Calculated properties

Q: What does SCAN+rVV10 give for Mn₃FeRu₂Ni₃Ga₃ in Imm2 (remark: doubtful: it includes the strain energy of another functional's geometry)?
A: The E_mix (ref. MnRuNiGa and MnFeNiGa, both F-43m) is -3.551 meV atom⁻¹.